{"compound": "Al6PtSr", "space_group": "P4/mmm, no. 123", "method": "HSE06", "volume [Å³/atom]": 19.9}
{"compound": "Ni2PtSi4", "space_group": "R-3m, no. 166", "method": "PBEsol+DMFT", "largest lasting moment of a d shell in the paramagnet [μB]": 0.000, "largest instantaneous moment of a d shell [μB]": 0.970, "mass enhancement of the quasiparticles": 1.043}
{"compound": "AlCu4In3O8", "space_group": "C2/m, no. 12", "system": "O_i×, 32-atom supercell", "method": "r²SCAN", "largest shift of a host atom [Å]": 0.343}
{"compound": "Ge2MgSrZn", "space_group": "I-4m2, no. 119", "system": "V_Mg×, 25-atom supercell", "method": "PBEsol", "density of states within about 0.4 eV of the Fermi level [states/eV per atom]": 0.286}
{"compound": "WTiSi2", "space_group": "Pmn21", "system": "(100) surface, 6.0 Å film", "method": "LDA", "density of states within about 0.2 eV of the Fermi level [states/eV per atom]": 0.682}
{"compound": "B4Cr3", "space_group": "Immm, no. 71", "method": "BEEF-vdW", "density of states within about 0.4 eV of the Fermi level [states/eV per atom]": 0.670}
{"compound": "monoclinic zinc tungstate", "system": "Ir_Zn, substitution level 1/4", "method": "r²SCAN", "net spin moment of the cell [μB]": 1, "largest spin moment on one atom [μB]": 0.219}
{"compound": "LaPtInGa2", "space_group": "P4/nmm", "system": "neutral La vacancy, 30-atom cell", "method": "r2SCAN+SOC", "density of states within about 0.4 eV of the Fermi level [states/eV per atom]": 0.458}
{"compound": "Li3ScB2O6", "space_group": "P21/c", "method": "HSE06", "calculated widest gap near the Fermi level [eV]": 6.718, "calculated gap between filled and empty levels [eV]": 6.718}
{"compound": "stibioclaudetite (SbAsO3)", "space_group": "P21/c", "system": "Pb substituting for Sb, 1 in 8", "method": "rVV10", "substitution energy [eV]": 1.37}
{"compound": "Pb5S3Se3Sn", "space_group": "P3m1, no. 156", "system": "N_S (site 1 of 3), substitution level 1/9", "method": "rev-vdW-DF2", "remark": "doubtful", "net spin moment of the cell [μB]": 0.423, "largest spin moment on one atom [μB]": 0.042}
{"compound": "ordered W0.75Mo0.25C(11-20) surface", "space_group": "P-6m2, no. 187", "system": "slab thickness = 7.2 Å", "method": "PBEsol", "remark": "doubtful", "density of states within about 0.2 eV of the Fermi level [states/eV per atom]": 0.380}
{"compound": "AgGdMg", "space_group": "P31m, no. 157", "system": "Y_Gd, substitution level 1/9", "method": "PBEsol", "remark": "not the ground state", "substitution energy [eV]": -0.07}
{"compound": "Br3RbV(10-10) surface", "space_group": "P63/mmc, no. 194", "system": "slab thickness = 12.7 Å", "method": "r²SCAN", "ionization energy [eV]": 3.53}
{"compound": "RuO2", "space_group": "Pa-3", "system": "Si substituting for O, 12.5% Si", "method": "r²SCAN", "density of states within about 0.4 eV of the Fermi level [states/eV per atom]": 0.731}
{"compound": "CoCu2Ni", "space_group": "P-6m2, no. 187", "system": "Zn_Co, x_Zn = 25%", "method": "r²SCAN", "lattice constant a [Å]": 2.489, "lattice constant c [Å]": 16.70, "mean distance from the doped site to its 12 nearest neighbours [Å]": 2.548, "change in volume per atom [%]": 1.176}
{"compound": "AuCaPd", "space_group": "C2/m, no. 12", "system": "V_Ca×, 36-atom supercell", "method": "HSE06", "density of states within about 0.4 eV of the Fermi level [states/eV per atom]": 0.288}
{"compound": "HgPd(001) surface", "space_group": "P213, no. 198", "system": "slab thickness = 10.4 Å", "method": "HSE06", "density of states within about 0.2 eV of the Fermi level [states/eV per atom]": 0.220}
{"compound": "Ga5InS4Se2", "space_group": "Cm, no. 8", "system": "Te_Se (site 2 of 2), substitution level 1/6", "method": "HSE12", "calculated widest gap near the Fermi level [eV]": 2.281, "calculated gap between filled and empty levels [eV]": 2.281}
{"compound": "Ca2LaN2(11-20) surface", "space_group": "R-3m, no. 166", "system": "slab thickness = 3.7 Å", "method": "HSE06", "work function [eV]": 1.81}
{"compound": "Ag2F7MgSc", "space_group": "Imm2, no. 44", "system": "O_F (site 1 of 6), substitution level 1/28", "method": "r2SCAN+D3(BJ)-ATM", "substitution energy [eV]": 3.52}
{"compound": "InSc2Zr(100) surface", "space_group": "I4/mmm, no. 139", "system": "slab thickness = 8.8 Å", "method": "vdW-DF-cx", "remark": "doubtful: it includes the strain energy of another functional's geometry", "surface energy [J/m2]": 1.60}
{"compound": "In2Pt", "system": "(101) slab, about 11 Å thick, with aluminum in place of the outermost indium", "method": "r²SCAN", "remark": "doubtful", "density of states within about 0.2 eV of the Fermi level [states/eV per atom]": 0.468}
{"compound": "Be4GeLi8Sn3", "space_group": "P-43m, no. 215", "method": "MACE-MPA-0 (machine-learned potential)", "formation energy [eV/atom]": -0.16}
{"compound": "KNaCuAs", "space_group": "P21/m", "system": "Ag substituting for Cu, 1 in 8", "method": "r²SCAN", "lattice constant a [Å]": 5.698, "lattice constant b [Å]": 5.428, "lattice constant c [Å]": 6.526, "mean distance from the doped site to its 2 nearest neighbours [Å]": 2.505, "change in volume per atom [%]": 1.271}
{"compound": "In4NP3", "system": "(11-20) film, about 10 Å thick, with Sb for the outermost P", "method": "HISS", "electron affinity [eV]": 3.98}
{"compound": "N6Ti5Zr", "space_group": "P4/mmm, no. 123", "system": "N_i×, pure-element reservoirs, 48-atom supercell", "method": "PET-OMAD-S (machine-learned potential)", "formation energy [eV]": 3.16}
{"compound": "ordered InAs0.4Sb0.6", "space_group": "C2/m, no. 12", "system": "Sb_In× (site 3 of 3), pure-element reservoirs, 30-atom supercell", "method": "PBEsol", "formation energy [eV]": 0.12}
{"compound": "As4Ga7P2Sb", "space_group": "Cm, no. 8", "system": "P_Ga× (site 7 of 7), 42-atom supercell", "method": "PBEsol", "mean outward shift of the defect site's first shell of neighbours [Å]": -0.003, "largest shift of a host atom [Å]": 0.203}
{"compound": "Pb4SnS4Se", "space_group": "Imm2", "system": "(010) surface, 8.9 Å film", "method": "HSE06", "ionization energy [eV]": 4.56}
{"compound": "BHf2Ru6", "space_group": "Fm-3m, no. 225", "system": "Ga_B, substitution level 1/4", "method": "optB86b-vdW", "density of states within about 0.4 eV of the Fermi level [states/eV per atom]": 1.086}
{"compound": "PtSc3Si2Zn3(10-10) surface", "space_group": "P-62m, no. 189", "system": "slab thickness = 22.5 Å", "method": "GAM", "remark": "doubtful: it includes the strain energy of another functional's geometry", "surface energy [J/m2]": 1.72}